DFT results

ordered Mg0.25Zn0.75Se [R3m]
functional: r2SCAN
remark: without LO-TO splitting
highest-frequency Γ mode without LO–TO splitting: 321 cm-1

ordered Ca2PCl0.5Br0.5 [P2/m]
functional: r2SCAN
remark: doubtful
CBM effective mass: 0.48 mₑ

Cs4HCl2Br [P2/m]
functional: PBEsol
Hill shear modulus: 6.20 GPa
Hill Young's modulus EH: 15.98 GPa
Poisson's ratio (Voigt–Reuss–Hill average): 0.289
polycrystalline longitudinal elastic wave velocity vl: 2.450 km/s
aggregate shear-wave velocity VS: 1.336 km/s

chalcopyrite cadmium silicon arsenide
functional: PET-OMAD-S (machine-learned potential)
average volume per atom: 23.7 Å3/atom

Ti3Ta2NbCu3Ru3 [Cmm2]
functional: PET-OMat-S (machine-learned potential)
bulk modulus B: 185 GPa

Sr2Fe2OSe2F2 [I4/mmm]
functional: HSE06
maximum local spin moment: 3.506 μ_B

TaWZr2C4 [P2/m]
functional: PBEsol
Debye characteristic temperature from elastic data: 645.4 K

PbGe8Si3 [P3m1]
functional: GFN1-xTB (tight binding)
average volume per atom: 25.1 Å3/atom